DFT results

r2SCAN predicts that a neutral hafnium monovacancy (next to 2 B and 3 N) in Hf4BN2 in No. 63 (cell size N_atoms = 42) has an electronic DOS in a window of about ±0.4 eV centered on the Fermi energy of 0.386 states/eV per atom.
r2SCAN+SOC predicts that W substituting for Ti (site 1 of 2) in D024 TiPt3 in P63/mmc (1 in 8) (remark: doubtful: it includes the strain energy of another functional's geometry) has a substitutional energy of 2.95 eV.
HSE12 gives the (11-20) surface of TiVMo2N4 in P-6m2 (4.2 Å film) a calculated electronic band gap of 0.00 eV.
PBE0 predicts that Hf4Pt4AlInSb2 in I-4 (remark: doubtful: it includes the strain energy of another functional's geometry) has a Hf2Pt2InSb–Hf2Pt2AlSb mixing energy (I-42d endmembers as reference) of -0.209 meV atom⁻¹.